| crystal | system | theory | remark | ¹⁷O quadrupole coupling constant (C_Q) [MHz] | η_Q |
|---|---|---|---|---|---|
| a-InGaZnO₄ model prepared by cooling at 270 K/ps | O atom (bonded to 1 In, 1 Ga and 2 Zn at 1.91 to 2.18 Å), pristine, quenched model 7 | r2SCAN | such values missed their lab check; a learned potential made the glass | 2.13 | 0.27 |